PET-OMat-S (machine-learned potential) gives W substituting for Nb in Sc2NbSi2 [P4/mbm] (1 in 6) a ΔE_sub of 0.50 eV. LDA gives silicon at the sulfur position (SiS) in Cu3AsS4 [P-43m] (1/16 substitution) a ΔE_sub of 1.76 eV. PBEsol predicts that In substituting for Pt in Pt2Si [I4/mmm] (1 in 16) has a N(E) within ~0.4 eV of EF of 0.326 states/eV per atom. PBEsol predicts that a neutral native rubidium interstitial (Rb(i)) in InHg2RbTe4 [I222] (32-atom supercell) has a largest displacement magnitude among host-lattice atoms of 0.469 angstrom. BEEF-vdW gives bromine at the nitrogen position (BrN) in marcasite-type RuN2 (1/16 substitution) (remark: doubtful: it includes the strain energy of another functional's geometry) a ΔE_sub of 2.41 eV. PET-OMat-S (machine-learned potential) gives the CoMo2W2(010) surface [Cm] (slab thickness = 4.7 Å) a surface formation energy of 2.97 J/m². LDA gives the (110) surface of ZrAgAl [Cmcm] (9.1 Å film) a N(E) within ~0.2 eV of EF of 0.803 states/eV per atom. r2SCAN predicts that a neutral vacant nickel site (VNi) in Ni2PtCo [P4/mmm] (32-atom supercell) has a N(E) within ~0.4 eV of EF of 0.896 states/eV per atom, a degree of spin polarisation around EF of -70.45 %, a cell spin magnetic moment of 32.13 μB and a maximum atom-resolved spin moment of 2.212 μB. LDA gives a neutral Sn vacancy in SnSCNF [Pnma] (40-atom cell, from the pure elements) (remark: doubtful: it includes the strain energy of another functional's geometry) a defect formation enthalpy ΔHf of 3.95 eV. r2SCAN predicts that Ni substituting for Au in Pd9Au2Ag [P4/mmm] (1 in 4) (remark: doubtful) has a cell spin magnetic moment of 4.444 μB. PET-OMat-S+D3(BJ) (machine-learned potential) gives arsenic at the nitrogen position (AsN) (next to 4 In and 2 Sc) in In3Sc2YN6 [Pmmm] (1/24 substitution) a ΔE_sub of 2.87 eV. PBEsol gives In4MnMgSe7S [Cm] a degree of spin polarisation around EF of 49.66 % and a maximum atom-resolved spin moment of 4.025 μB. GAM predicts that CdLiBO3 [P-1] (remark: doubtful: it includes the strain energy of another functional's geometry) has a ΔHf of -1.73 eV/atom. MACE-MPA-0 (machine-learned potential) predicts that the La6NO5(010) surface [C2/m] (slab thickness = 10.9 Å) has a surface formation energy of 0.98 J/m². MS0 predicts that gold at the iridium position (AuIr) in IrRuY4 [C2/c] (1/4 substitution) (remark: doubtful: it includes the strain energy of another functional's geometry) has a ΔE_sub of -0.19 eV. HISS gives selenium at the boron position (SeB) in Rh5TiSc2B2 [P4/mbm] (1/8 substitution) a N(E) within ~0.4 eV of EF of 0.196 states/eV per atom. optB86b-vdW predicts that a sheet of SnCl2 [C2/m] (2 layers) has an E_vac − E_CBM of 3.94 eV. OFR2 predicts that bismuth at the arsenic position (BiAs) (site 1 of 3) in Ga5PAs3Sb [R3m] (1/12 substitution) (remark: doubtful: it includes the strain energy of another functional's geometry) has a ΔE_sub of 1.14 eV. HSE06 predicts that a thin film exposing the (110) face of Al2SbBi (thickness ~9 Å, P replacing the outermost Bi atoms) has a theoretical electronic band gap of 1.23 eV. MS2 predicts that a nanosheet of rhombohedral As2Te3 (1 layer thick) has an E_vac − E_CBM of 4.23 eV. LDA predicts that NbS2 [Cm] has a N(E) within ~0.4 eV of EF of 0.726 states/eV per atom. optB88-vdW gives AlCuPt2 [Pmmm] a N(E) within ~0.4 eV of EF of 0.242 states/eV per atom. PBEsol predicts that ordered Cd0.75Hg0.25Se [Amm2] has a bulk modulus K of 52 GPa. r2SCAN gives ZrHfLaKO6 [Cm] (remark: doubtful: the cell and its end members may not have kept one structure) a mixing enthalpy with respect to C2/m KLaZr2O6 and C2/m KLaHf2O6 of 0.295 meV/atom. LDA predicts that the CdCs2AsH(010) surface [P2_1/m] (slab thickness = 6.7 Å) (remark: doubtful: it includes the strain energy of another functional's geometry) has a surface formation energy of 0.39 J/m². r2SCAN+rVV10 predicts that ruthenium at the cobalt position (RuCo) in C15 Co2Nb (1/16 substitution) has a N(E) within ~0.4 eV of EF of 1.407 states/eV per atom. PBEsol gives TlBeBr3 [C2/m] (remark: without LO-TO splitting) a highest Γ-point phonon frequency of 542 cm^-1. PBEsol predicts that a thin film exposing the (001) face of Pt3V (t_film ≈ 9 Å, surface ∥ parent {0001}_hex) has a N(E) within ~0.2 eV of EF of 0.906 states/eV per atom, a degree of spin polarisation around EF of 24.46 % and a maximum atom-resolved spin moment of 0.752 μB. LDA gives palladium at the platinum position (PdPt) in Pt2YB [P3_212] (1/18 substitution) (remark: doubtful: it includes the strain energy of another functional's geometry) a ΔE_sub of 0.48 eV. r2SCAN predicts that ruthenium at the silicon position (RuSi) in Bi2Si3O9 [P6_3/m] (1/6 substitution) has a theoretical largest gap near EF of 1.510 eV and a theoretical E_LUMO − E_HOMO of 1.510 eV. r2SCAN predicts that the (100) surface of Mg4ZnSe5 [I-4m2] (6.2 Å film) has a surface formation energy of 0.54 J/m². HSE06+D3 predicts that a sheet of Na2HfI6 [R-3] (1 layer) has an E_vac − E_CBM of 3.76 eV.